Within DFT-LDA, m-phase HfO2 (P21/c) with a cerium content of 6.25% of all cations (in-plane cell vectors of the polar phase's (111) plane scaled by -2% biaxial strain, own orientation of lowest energy, one special quasi-random Hf30Ce2O64 cell) (remark: not checked against measurements; the monoclinic phase is strongly distorted) is found to have an energy relative to the polar orthorhombic Pca2_1 film of 24.2 meV per formula unit.

tetragonal (P42/nmc) HfO2 (clamped to the polar phase's (001) plane at -3% biaxial strain, in its own lowest orientation) was studied in DFT-LDA (remark: the same calculation in r2SCAN+rVV10 missed its lab check), where its energy relative to the polar orthorhombic Pca2_1 film equals 32.7 meV per formula unit.